First-principles data

| compound | space group | method | result |
|---|---|---|---|
| SrZn2O(TeO3)2 | C2 | DFT (r2SCAN) | volume 17.0 Å³/atom |
| Na2CoP2O7 | P-421m | r2SCAN+U+rVV10 | net magnetic moment 0.00 μB/atom |
| As3 Co1 Cu2 Ge1 | P-1 | r2SCAN+rVV10 | volume 15.7 Å³/atom |
| Ag5 S4 Ti1 | P4/mmm | r2SCAN+rVV10 | net magnetic moment 0.00 μB/atom |